Simulation summary

With RPBE, we obtain for B2H6/Pd(111), clean surface (adsorbed without dissociation, 0.95/nm²) (remark: at best metastable, as a reacted form is lower in r2SCAN+rVV10) a shortest adsorbate–surface H–Pd distance of 1.86 Å.